DFT results

Task: estimate the RPBE//r2SCAN+rVV10 result for the reaction 1/2 H2(g) → H(surface) on Ge(100)-p(2×2) + 4.7 H/nm², adsorbed on the bare buckled-dimer surface (1.28 nm² cell) (remark: r2SCAN+rVV10 missed its lab check on metals).
Answer: coverage-averaged reaction energy, 0 → this coverage -0.37 eV and mean reaction energy between 3.1 nm⁻² and this coverage -0.42 eV